Computed values

VTiH$_{4}$ (I4$_{1}$/amd, no. 141); r²SCAN; density: 4.19 g/cm³; energy above competing phases: 13 meV/atom; cohesive energy: 3.52 eV/atom; states at Fermi level: 0.42 per eV per atom
(Cl3)(AsF6) (P2/c); r²SCAN+rVV10; density: 3.01 g/cm³; energy above competing phases: 13 meV/atom; cohesive energy: 2.78 eV/atom
Fe$_{2}$KSe$_{3}$ (Cmcm, no. 63); r²SCAN; density: 4.12 g/cm³; energy above competing phases: -25 meV/atom; cohesive energy: 3.74 eV/atom
Zn$_{2}$Au$_{4}$Pr (I4/mmm, no. 139); r²SCAN; density: 13.39 g/cm³; energy above competing phases: -31 meV/atom; states at Fermi level: 0.45 per eV per atom